K3AlP2 (Ibam), +0.8% isotropic strain within the (001) plane / DFT-PBEsol / strain-induced change in total energy 0.518 meV/atom / mean in-plane stress σ_∥ (positive = tensile) 0.361 GPa
Cd2Zn4S3Se3 (P3m1), +1% biaxial strain in the (10-10) plane, other dimensions held / DFT (r2SCAN) / strain-induced change in total energy 2.135 meV/atom / mean in-plane stress σ_∥ (positive = tensile) 1.452 GPa
ordered Sc0.5Al0.5N (P-4m2), +2% isotropic strain within the (110) plane / PET-MAD-S 1.6+D3(BJ) (machine-learned potential) / strain-induced change in total energy 5.310 meV/atom / mean in-plane stress σ_∥ (positive = tensile) 3.219 GPa
Mg2YSi2 (P4/mmm), -1.6% biaxial strain in the (001) plane / PET-OMAD-S (machine-learned potential) / strain-induced change in total energy 5.344 meV/atom / mean in-plane stress σ_∥ (positive = tensile) -2.768 GPa
LiRhS2 (P-3m1), shear strain of +3% between the [0001] and [1-100] directions / r2SCAN+D3(BJ) / strain-induced change in total energy 1.628 meV/atom / tangential stress 1.128 GPa
wurtzite-kesterite Ag2ZnSiS4, -3% axial strain in the [001] direction / MACE-MPA-0 (machine-learned potential) / strain-induced change in total energy 2.762 meV/atom / axial stress under uniaxial loading (tensile positive) -1.317 GPa
GaInAsSb (P3m1), +1.5% biaxial strain in (11-20), no Poisson relaxation / PBE0+SOC / strain-induced change in total energy 5.519 meV/atom / mean in-plane stress σ_∥ (positive = tensile) 1.960 GPa
TaNO (C2/m), -3% axial strain in the [001] direction / DFT-PBEsol / strain-induced change in total energy 10.57 meV/atom / axial stress under uniaxial loading (tensile positive) -8.123 GPa